Computed values

According to HSE06, Ga on Si's site next to interstitial Cu in α-quartz SiO2 (P3221) (remark: the host may rearrange around Ga_Si–Cu_i(-2); shallow levels aren't counted) has a lowest stable charge of -2 e.